DFT results

ωB97X-D3(BJ) predicts that the product complex of the gas-phase ligand exchange Ir(acac)(cod) + Al(CH3)2Cl → Ir(cod)Cl + Al(acac)(CH3)2 (singlet; acac: acetylacetonate, cod: 1,5-cyclooctadiene) has an Ir-O internuclear distance for the bond broken in going from reactants to products of 3.37 angstrom, a Mayer bond order of the Ir–O bond broken in the reaction of 0.00, an Al-Cl internuclear distance for the bond broken in going from reactants to products of 2.50 angstrom, a Mayer bond order of the Al–Cl bond broken in the reaction of 0.47, an iridium–chlorine distance for the bond that the reaction forms of 2.36 angstrom and a Mayer bond order of the Ir–Cl bond formed in the reaction of 0.58.

ωB97X-D3(BJ) predicts that the transition state of the gas-phase silylation Ir(hfac)(CO)2 + Si2H6 → Ir(SiH3)(CO)2 + SiH3OC(CF3)(CHC(CF3)(O)) (singlet path, step 2 of 2; hfac: hexafluoroacetylacetonate) has an Ir-O internuclear distance for the bond broken in going from reactants to products of 2.15 angstrom, a Mayer bond order of the Ir–O bond broken in the reaction of 0.31, a length of the Si-Si bond cleaved in the reaction of 3.25 angstrom, a Mayer bond order of the Si-Si bond cleaved in the reaction of 0.08, an iridium–silicon distance for the bond that the reaction forms of 2.41 angstrom and a Mayer bond order of the Ir–Si bond formed in the reaction of 0.84.

ωB97X-D3(BJ) gives an intermediate of the gas-phase ligand exchange Ir(acac)(cod) + Al(CH3)3 → Ir(CH3)(cod) + Al(acac)(CH3)2 (singlet, with both the old and the new bonds; acac: acetylacetonate, cod: 1,5-cyclooctadiene) an Ir-O internuclear distance for the bond broken in going from reactants to products of 2.07 angstrom, a Mayer bond order of the Ir–O bond broken in the reaction of 0.35, an Al-C internuclear distance for the bond broken in going from reactants to products of 2.44 angstrom, a Mayer bond order of the Al–C bond broken in the reaction of 0.33, an iridium–carbon distance for the bond that the reaction forms of 2.11 angstrom and a Mayer bond order of the Ir–C bond formed in the reaction of 0.80.

ωB97X-D3(BJ) predicts that the transition state of the gas-phase protolysis Ir(acac)(CO)2 + (CH3)2NNH2 → Ir(CH3N(CH3)NH)(CO)2 + Hacac (singlet path; Hacac: acetylacetone (enol), acac: acetylacetonate) has a breaking Ir–O bond length of 2.09 angstrom, a Mayer bond order of the breaking Ir–O bond of 0.32, a breaking H–N bond length of 2.29 angstrom, a Mayer bond order of the breaking H–N bond of 0.04, a forming Ir–N bond length of 2.04 angstrom and a forming-bond Ir-N Mayer BO of 0.69.